[vdW-DF-cx] cubic Hf3N4, Ti-on-Hf substitution (TiHf), 1 in every 12 substituted (remark: doubtful: it includes the strain energy of another functional's geometry): energy of substitution = 1.1 eV
[rev-vdW-DF2] ZrPtS3Se (space group P3m1, No. 156), Cl-on-S substitution (ClS) (site 3 of 3), 1 in every 12 substituted: energy of substitution = -0.3 eV
[HSE06] wurtz-stannite Ag2CdSiS4, Cu-on-Cd substitution (CuCd), 1 in every 4 substituted (remark: doubtful: it includes the strain energy of another functional's geometry): energy of substitution = 1.8 eV
[PBEsol] MoP2 (space group Cmc2_1, No. 36), Ag-on-Mo substitution (AgMo), 1 in every 12 substituted: energy of substitution = 4.0 eV
[r2SCAN+rVV10] Ta4CuGa (space group I422, No. 97), Ni-on-Cu substitution (NiCu), 1 in every 4 substituted: energy of substitution = -0.6 eV
[r2SCAN+rVV10] cubic perovskite BaSnO3, Lu-on-Sn substitution (LuSn), 1 in every 8 substituted: energy of substitution = -3.1 eV
[PET-OMat-S (machine-learned potential)] Cd5ZnS5Te (space group P3m1), Ga substituting for Cd (site 1 of 5), 1 in 20: energy of substitution = 0.6 eV
[PBEsol] hcp Al (space group P63/mmc), As substituting for Al, 1 in 36 (remark: doubtful): energy of substitution = 0.4 eV
[r2SCAN+rVV10] Nb2Fe3Co (space group R-3m, No. 166), Ga-on-Co substitution (GaCo), 1 in every 4 substituted: energy of substitution = -0.5 eV
[PET-OMat-S (machine-learned potential)] Hf2ZrNb2S10 (space group P3m1, No. 156), vanadium-on-Nb substitution (site 1 of 2), 1 in every 6 substituted (remark: doubtful: it includes the strain energy of another functional's geometry): energy of substitution = 0.5 eV
[r2SCAN] Ni2GeO4 (space group Fd-3m), Cu substituting for Ge, 1 in 8 (remark: doubtful): energy of substitution = 4.2 eV
[HSE06] L12 VRh3, In-on-vanadium substitution (In_V), 1 in every 8 substituted (remark: doubtful: it includes the strain energy of another functional's geometry): energy of substitution = 0.5 eV
[optPBE-vdW] TiAl3-type Pd3In (space group I4/mmm, No. 139), Rh-on-Pd substitution (RhPd) (site 2 of 2), 1 in every 24 substituted (remark: doubtful: it includes the strain energy of another functional's geometry): energy of substitution = 0.7 eV
[MACE-MPA-0+D3(BJ) (machine-learned potential)] CaIrO3-type MgSiO3, In-on-Si substitution (InSi), 1 in every 12 substituted: energy of substitution = 5.0 eV
[OFR2] NaAu3TiTe4 (space group P-43m, No. 215), Se-on-Te substitution (SeTe), 1 in every 16 substituted (remark: doubtful: it includes the strain energy of another functional's geometry): energy of substitution = -0.4 eV
[r2SCAN] Ru6ZnSi5 (space group C2/m, No. 12), Pb-on-Si substitution (PbSi) (site 1 of 3), 1 in every 10 substituted: energy of substitution = 3.8 eV
[optB88-vdW] Ga7AlP3As5 (space group Cm), Bi substituting for As (site 4 of 5), 1 in 10 (remark: doubtful: it includes the strain energy of another functional's geometry): energy of substitution = 1.3 eV
[PBEsol] K2NbSnO6 (space group Fm-3m), Pb substituting for Sn, 1 in 4: energy of substitution = 2.9 eV
[PBEsol] scheelite-type YVO4 (space group I41/a), Bi substituting for Y, 1 in 4: energy of substitution = 6.4 eV
[HSE06] Mg3V2O8 (space group Cmce, No. 64), Ti-on-vanadium substitution (Ti_V), 1 in every 4 substituted (remark: doubtful: it includes the strain energy of another functional's geometry): energy of substitution = 1.3 eV
[N12] Ti5Mo5Ge3Si3 (space group Cm, No. 8), Hf-on-Ti substitution (HfTi) (next to 2 Ge, 2 Mo, 3 Si and 4 Ti), 1 in every 10 substituted (remark: doubtful: it includes the strain energy of another functional's geometry): energy of substitution = 0.1 eV
[r2SCAN] wolframite-type MgMoO4 (space group P2/c, No. 13), Pd-on-Mg substitution (PdMg), 1 in every 4 substituted: energy of substitution = 6.1 eV
[r2SCAN] Y2IrPd3Ga4 (space group P-4m2, No. 115), Zn-on-Ga substitution (ZnGa) (site 2 of 3), 1 in every 12 substituted: energy of substitution = 0.3 eV
[PBEsol] Ga3Al2BAs6 (space group P1, No. 1), Ge-on-Al substitution (GeAl) (site 1 of 2), 1 in every 4 substituted: energy of substitution = 1.4 eV
[PBEsol] ScTe (space group P6_3/mmc, No. 194), Br-on-Te substitution (BrTe) (site 2 of 2), 1 in every 16 substituted: energy of substitution = 0.7 eV
[PET-MAD-S 1.6 (machine-learned potential)] Ga4AlP3Sb2 (space group Cm, No. 8), In-on-Ga substitution (InGa) (site 2 of 4), 1 in every 12 substituted: energy of substitution = 0.3 eV
[HSE06+D3(BJ)] Zr2Pt3Se10 (space group P-3m1, No. 164), Cl-on-Se substitution (ClSe) (site 4 of 5), 1 in every 30 substituted: energy of substitution = -0.4 eV
[LDA] chalcopyrite CuInSe2 (space group I-42d), Ag substituting for Cu, 1 in 10 (remark: doubtful: it includes the strain energy of another functional's geometry): energy of substitution = 0.3 eV
[r2SCAN] Co3CuAl4 (space group P4/mmm), Cd substituting for Al (13-fold site), 1 in 16: energy of substitution = 1.7 eV
[PET-MAD-S 1.6 (machine-learned potential)] YScN2 (space group C2, No. 5), P-on-N substitution (PN) (site 1 of 3), 1 in every 24 substituted: energy of substitution = 2.3 eV
[LDA] Cd3HgSe4 (space group Pmn2_1, No. 31), Au-on-Hg substitution (AuHg), 1 in every 4 substituted (remark: doubtful: it includes the strain energy of another functional's geometry): energy of substitution = 1.8 eV
[SevenNet-0 (machine-learned potential)] Ta2Co6B (space group Fm-3m, No. 225), N-on-B substitution (NB), 1 in every 4 substituted: energy of substitution = 0.9 eV